DFT results

formula; system; method; remark; equilibrium charge state for EF = E_VBM of a-ZrO2 [e]; q at EF = E_CBM of amorphous ZrO2 [e]
an O vacancy near the interface of amorphous ZrO2 on amorphous Al2O3; 5.7 Å into the amorphous ZrO2 from interface 1, at a site bonded to 3 Zr; r²SCAN; "one site in one model; shallow levels aren't counted; a lower structure may be missing"; 2; 0.00
H_i point defect near the interface of a-ZrO2 on a-SiO2; host a-ZrO2, depth from interface 1: 4.6 Å, bonded neighbors: 1 O at q = +1, 3 Zr at q = -1; TASK; "one site in one model; shallow levels aren't counted; its depth differs with its charge"; 1; -1